| compound | space group | system | method | remark | ordinary Hall effect (OHE) coefficient in a weak a-axis magnetic field at 295 K (negative for electrons) [×10⁻¹⁰ m³/C] | weak-field ordinary Hall coefficient at 295 K with the magnetic field along the b axis [×10⁻¹⁰ m³/C] | ordinary part of the weak-field Hall coefficient at 295 K for H//c (R_H < 0 if electron-like) [×10⁻¹⁰ m³/C] | ordinary Hall coefficient R_0 in the weak-field limit at 295 K, averaged over directions (negative for electron-like carriers) [×10⁻¹⁰ m³/C] |
|---|---|---|---|---|---|---|---|---|
| MgOs3B4 | Cmcm | r2SCAN structure, axes a < c < b | HSE06 + Boltzmann transport with a constant relaxation time | the same calculation in r2SCAN missed its lab check on Hall coefficients for a constant mean free path; so anisotropic that a polycrystal's value can lie far from the mean | -2.25 | 1.75 | -2.88 | -1.13 |